Computed values

According to a mean-field microkinetic model on optB88-vdW//rev-vdW-DF2 (worse than guessing on published processes), thermal atomic layer deposition of ruthenium on Ru(0001) from alternating pulses of Ru(p-cymene)(tmm) and CH₃CH₂OH (doses: 10 Pa for 2 s then 100 Pa for 10 s, with 5 s purges, cymene: p-cymene, tmm: trimethylenemethane) (remark: this model missed its lab check; the model has no sink for the precursor's carbon, so any that stays limits growth; no growth of Ru, with solid C favoured; that may be false, as this functional puts deposition too far uphill) has a net growth per cycle (GPC) of Ru at 100 °C of 0.00 atoms/nm², a net growth per cycle (GPC) of Ru at 200 °C of 0.00 atoms/nm², a net growth per cycle (GPC) of Ru at 300 °C of 0.00 atoms/nm² and a net growth per cycle (GPC) of Ru at 400 °C of 0.00 atoms/nm².